DFT results

hybrid DFT (HSE06) gives orthorhombic In3Sc4Se (space group Cmmm, No. 65) (on the lattice of Sc4In3Te) a calculated band gap of 0.00 eV.

DFT (r2SCAN) gives hexagonal BFe (space group P-6m2, No. 187) (-0.75% uniaxial strain along [1-100]) a density of states within about 0.2 eV of the Fermi level of 0.402 states/eV per atom, a mean Fermi velocity of 3.943 10⁵ m/s, an energy relative to the unstrained cell of 0.569 meV/atom and a uniaxial stress, positive in tension of -3.057 GPa.

rMS-RPBEl gives zinc blende GeSi an energy relative to the P4322 order of 13.01 meV/atom.

hybrid DFT (HSE06) predicts that monoclinic AlIn3S4 (space group C2/m, No. 12) (Cm order with 0% unlike pairs) (remark: doubtful: it includes the strain energy of another functional's geometry) has an energy relative to the Pm order of 6.554 meV/atom.

SG4 gives monoclinic Bi2In5P2Sb (space group C2, No. 5) a formation energy of 0.01 eV per atom.

DFT-LDA gives tetragonal CdO4Sn3 (space group I4mm, No. 107) (at 2 GPa) a volume of 15.4 Å³ per atom.

r²SCAN+D3(BJ) gives triclinic C4H9NO2Se (space group P-1, No. 2) a formation energy of -0.41 eV per atom.

hybrid DFT (HSE06) predicts that ErPO4 (space group I41/amd) (remark: doubtful: the run may have ended in a false, metastable or unconverged electronic or spin state) has a calculated band gap of 0.00 eV.

hybrid DFT (HSE06) predicts that tetragonal GeLa2Pd4Sb3 (space group P-4m2, No. 115) has a calculated band gap of 0.00 eV.

DFT (r2SCAN) gives tetragonal Cd2Zr (space group I4_1/amd, No. 141) (-1.5% biaxial strain in the (001) plane) a calculated band gap of 0.00 eV.

PBEsol+SOC gives HfMnCoPt (space group Pmmm) a net magnetic moment of 0.94 μB per atom.

hybrid DFT (HSE06) gives CuZrN2 (space group P3m1) an elastic Debye temperature of 382.6 K.

MACE-MPA-0 (machine-learned potential) gives tetragonal O4Pb2Zr (space group I4/mmm, No. 139) (at 12 GPa) a volume of 15.0 Å³ per atom.

hybrid DFT (HSE06) gives tetragonal FeNiPd2 (space group P4/mmm, No. 123) (+1% biaxial strain in the (001) plane) a density of states within about 0.2 eV of the Fermi level of 0.490 states/eV per atom, a spin polarisation near the Fermi level of -57.19 % and a largest spin moment on one atom of 3.697 μB.

r²SCAN+rVV10 predicts that trigonal HfSe6TiZr (space group P312, No. 149) has a calculated smallest direct gap of 0.868 eV.

LDA (VWN) gives rhombohedral Se2Ta (space group R3m, No. 160) (at 6 GPa) a density of states within about 0.2 eV of the Fermi level of 0.777 states/eV per atom and a mean Fermi velocity of 2.960 10⁵ m/s.

optPBE-vdW predicts that rhombohedral Sc2Se2Te (space group R3m, No. 160) has a hole mass (harmonic mean over directions) of 0.438 m_e, a shear modulus (Hill average) of 18.34 GPa, a Young's modulus (Hill average) of 45.46 GPa, an elastic constant C11 of 85.65 GPa and an elastic constant C12 of 20.80 GPa.

PBEsol+U predicts that Ag2UF6 (space group P-62m) has an elastic Debye temperature of 168.6 K.

GFN1-xTB (tight binding) predicts that 1T-PtS2 (space group P-3m1) (+4.5% shear strain between [11-20] and [0001]) (remark: doubtful: it relaxed to a cell whose proportions differ from the given one's by over 8%) has an energy relative to the unstrained cell of -154.8 meV/atom and a shear stress of 4.957 GPa.

BEEF-vdW gives tetragonal AlAs2GaPt10 (space group I4/mmm, No. 139) (on the lattice of Ni10AlGaAs2) a calculated band gap of 0.00 eV.

PET-OMat-S (machine-learned potential) gives cubic CrNi4Se8 (space group F-43m, No. 216) (remark: not the ground state) a formation energy of -0.24 eV per atom.

GFN1-xTB (tight binding) gives B5N4As (space group Imm2) a calculated smallest direct gap of 2.165 eV.

DFT (r2SCAN) gives tetragonal Hg3S2Se (space group I-4m2, No. 119) a calculated band gap of 0.00 eV.

rMS-RPBEl predicts that tetragonal Al2GaMgZn (space group I4mm, No. 107) has a density of states within about 0.2 eV of the Fermi level of 0.239 states/eV per atom.